DFT results

## tetragonal CuBe2GaS4 (I-42m, No. 121), n-type carriers
HSE06 + spin-orbit coupling results
Seebeck coefficient α for a doping density of 1e+18/cm³ at 600 K: -620 μV K⁻¹
Seebeck coefficient α for a doping density of 1e+19/cm³ at 600 K: -422 μV K⁻¹
Seebeck coefficient α for a doping density of 1e+20/cm³ at 600 K: -233 μV K⁻¹
Seebeck coefficient α for a doping density of 1e+21/cm³ at 600 K: -86 μV K⁻¹

## monoclinic K2Ag4S3 (C2/m, No. 12), n-type carriers
r²SCAN + spin-orbit coupling results
remark: The undoped crystal's own electrons and holes change the coefficient by 10 μV/K or more up to 10¹⁸ per cm³ at 600 K and up to 10¹⁹ at 900 K, and the second set's often at heavier doping and lower temperature too. Those values hang on the gap, and on giving electrons and holes the same relaxation time. r2SCAN usually makes a gap too narrow. HSE06 gives these bands a gap of 0.88 eV
Seebeck coefficient α for a doping density of 1e+21/cm³ at 600 K: -18 μV K⁻¹

## monoclinic As2SeS2 (P2_1/c, No. 14), n-type carriers
r²SCAN + spin-orbit coupling results
Seebeck coefficient α for a doping density of 1e+21/cm³ at 600 K: -39 μV K⁻¹

## tetragonal Zn3BeTe4 (I-42m, No. 121), n-type carriers
HSE06 + spin-orbit coupling results
Seebeck coefficient α for a doping density of 1e+18/cm³ at 600 K: -622 μV K⁻¹
Seebeck coefficient α for a doping density of 1e+19/cm³ at 600 K: -426 μV K⁻¹
Seebeck coefficient α for a doping density of 1e+20/cm³ at 600 K: -246 μV K⁻¹
Seebeck coefficient α for a doping density of 1e+21/cm³ at 600 K: -109 μV K⁻¹

## Y2TeO6 (P212121), electrons
r²SCAN + spin-orbit coupling results
Seebeck coefficient α for a doping density of 1e+21/cm³ at 600 K: -27 μV K⁻¹

## monoclinic Ca2Sn3O8 (C2/m, No. 12), valence-band holes
HSE06 + spin-orbit coupling results
remark: The holes are so heavy that they may hop rather than move in bands, which the calculation assumes
Seebeck coefficient α for a doping density of 1e+18/cm³ at 600 K: 838 μV K⁻¹
Seebeck coefficient α for a doping density of 1e+19/cm³ at 600 K: 640 μV K⁻¹
Seebeck coefficient α for a doping density of 1e+20/cm³ at 600 K: 441 μV K⁻¹
Seebeck coefficient α for a doping density of 1e+21/cm³ at 600 K: 242 μV K⁻¹

## In4Se3S (P63mc), holes
HSE06 + spin-orbit coupling results
Seebeck coefficient α for a doping density of 1e+21/cm³ at 600 K: 28 μV K⁻¹

## PbBi4Te7 (P-3m1), holes
r²SCAN + spin-orbit coupling results
remark: The undoped crystal's own electrons and holes change the coefficient by 10 μV/K or more up to 10¹⁹ per cm³ at 300 K, up to 10²⁰ at 600 K and up to 10²⁰ at 900 K, and the second set's often at heavier doping and lower temperature too. Those values hang on the gap, and on giving electrons and holes the same relaxation time. r2SCAN usually makes a gap too narrow. HSE06 gives these bands a gap of 0.07 eV
Seebeck coefficient α for a doping density of 1e+18/cm³ at 600 K: 29 μV K⁻¹

## monoclinic RbAuBr4 (rubidium tetrabromoaurate) (P2_1/c, No. 14), valence-band holes
HSE06 + spin-orbit coupling results
Seebeck coefficient α for a doping density of 1e+18/cm³ at 600 K: 796 μV K⁻¹
Seebeck coefficient α for a doping density of 1e+19/cm³ at 600 K: 597 μV K⁻¹
Seebeck coefficient α for a doping density of 1e+20/cm³ at 600 K: 399 μV K⁻¹
Seebeck coefficient α for a doping density of 1e+21/cm³ at 600 K: 204 μV K⁻¹

## orthorhombic ScRhSi2 (Pnma, No. 62), valence-band holes
r²SCAN + spin-orbit coupling results
remark: The undoped crystal's own electrons and holes change the coefficient by 10 μV/K or more up to 10²¹ per cm³ at 300 K, up to 10²¹ at 600 K and up to 10²¹ at 900 K, and the second set's often at heavier doping and lower temperature too. Those values hang on the overlap, and on giving electrons and holes the same relaxation time. HSE06 gives these bands no gap
Seebeck coefficient α for a doping density of 1e+21/cm³ at 600 K: 5 μV K⁻¹

## TaS5 (P21/m), electrons
HSE06 + spin-orbit coupling results
Seebeck coefficient α for a doping density of 1e+21/cm³ at 600 K: -6 μV K⁻¹

## monoclinic BaSrPdO3 (C2/m, No. 12), valence-band holes
HSE06 + spin-orbit coupling results
Seebeck coefficient α for a doping density of 1e+18/cm³ at 600 K: 776 μV K⁻¹
Seebeck coefficient α for a doping density of 1e+19/cm³ at 600 K: 578 μV K⁻¹
Seebeck coefficient α for a doping density of 1e+20/cm³ at 600 K: 380 μV K⁻¹
Seebeck coefficient α for a doping density of 1e+21/cm³ at 600 K: 181 μV K⁻¹

## monoclinic MgP4O11 (magnesium ultraphosphate) (P2_1/c, No. 14), n-type carriers
r²SCAN + spin-orbit coupling results
Seebeck coefficient α for a doping density of 1e+18/cm³ at 600 K: -510 μV K⁻¹
Seebeck coefficient α for a doping density of 1e+19/cm³ at 600 K: -314 μV K⁻¹
Seebeck coefficient α for a doping density of 1e+20/cm³ at 600 K: -135 μV K⁻¹

## rhombohedral K3B6O10Cl (KBOC) (R3m, No. 160), valence-band holes
HSE06 + spin-orbit coupling results
remark: The holes are so heavy that they may hop rather than move in bands, which the calculation assumes
Seebeck coefficient α for a doping density of 1e+18/cm³ at 600 K: 848 μV K⁻¹
Seebeck coefficient α for a doping density of 1e+19/cm³ at 600 K: 649 μV K⁻¹
Seebeck coefficient α for a doping density of 1e+20/cm³ at 600 K: 451 μV K⁻¹
Seebeck coefficient α for a doping density of 1e+21/cm³ at 600 K: 254 μV K⁻¹

## CsNa3P4O12·4H2O (Imm2), holes
HSE06 + spin-orbit coupling results
remark: The holes are so heavy that they may hop rather than move in bands, which the calculation assumes
Seebeck coefficient α for a doping density of 1e+18/cm³ at 600 K: 786 μV K⁻¹
Seebeck coefficient α for a doping density of 1e+19/cm³ at 600 K: 587 μV K⁻¹
Seebeck coefficient α for a doping density of 1e+20/cm³ at 600 K: 388 μV K⁻¹
Seebeck coefficient α for a doping density of 1e+21/cm³ at 600 K: 184 μV K⁻¹

## tetragonal Ru4Al3B2 (P4/mmm, No. 123), valence-band holes
r²SCAN + spin-orbit coupling results
remark: The undoped crystal's own electrons and holes change the coefficient by 10 μV/K or more up to 10²¹ per cm³ at 300 K, up to 10²¹ at 600 K and up to 10²¹ at 900 K, and the second set's often at heavier doping and lower temperature too. Those values hang on the overlap, and on giving electrons and holes the same relaxation time. r2SCAN can close a real gap. HSE06 gives these bands no gap
Seebeck coefficient α for a doping density of 1e+18/cm³ at 600 K: 4 μV K⁻¹
Seebeck coefficient α for a doping density of 1e+19/cm³ at 600 K: 4 μV K⁻¹
Seebeck coefficient α for a doping density of 1e+20/cm³ at 600 K: 4 μV K⁻¹
Seebeck coefficient α for a doping density of 1e+21/cm³ at 600 K: 4 μV K⁻¹